Calculated properties

Q: What does SevenNet-0 (machine-learned potential) give for CdAg₅In₂ [I4/mmm, no. 139]?
A: The enthalpy of formation is -0.05 eV per atom.

Task: estimate the DFT (r2SCAN) result for Sc₃InGa₂N₆ [C2/m, no. 12] (remark: doubtful: it includes the strain energy of another functional's geometry).
Answer: enthalpy of formation -1.09 eV per atom